Ni-Zn-Ga compound NiZnGa (Pmmm, No. 47), neutral interstitial zinc, 36 atoms per supercell, pure elements as reference | GGA-PBEsol | defect formation energy: 0.4 eV
Sc-Ni-Zn compound Sc$_{2}$Ni$_{3}$Zn (P6$_{3}$/mmc, No. 194), (10$\bar{1}$0) facet, 12.9-Å-thick slab | HSE | density of states within about 0.2 eV of the Fermi level: 0.491 states/eV per atom
VSnGe (vanadium tin germanide) (P3$_{2}$12, No. 153) | r²SCAN | net moment: 0.3 μB per atom
Ti-Ga compound Ti$_{2}$Ga$_{5}$ (P4/mbm, No. 127) | r2SCAN+SOC | density of states within about 0.4 eV of the Fermi level: 0.518 states/eV per atom